Compound & Symmetry & Functional & Result \\
\hline
monoclinic In4Ga2PAs5 & C2 & DFT-PBEsol & cell parameter a 5.898 Å; lattice constant b 17.82 Å; unit cell dimension c 5.899 Å; theoretical density 5.380 g cm⁻³; mean nearest-neighbor separation 2.522 Å; lattice parameter β (conventional cell) 90.16 deg \\
hexagonal BaSrZr2S6 & P-6m2 & DFT-PBE & cell parameter a 6.847 Å; unit cell dimension c 6.242 Å; theoretical density 3.929 g cm⁻³; mean nearest-neighbor separation 2.733 Å; smallest first-neighbour distance of sulfur 2.561 Å; d_max from S to its first coordination shell 2.561 Å \\